Computed values

Ba2 Mo1 O5(0 0 1) surface in #1, terminated by O over Ba, O and Ba, from the bulk band edges / DFT-r2SCAN / ionization potential 5.01 eV
orthorhombic Ca2Si, self-trapped hole (STH) / DFT-r2SCAN (remark: no self-trapped carrier was found) / polaron binding energy 0.00 eV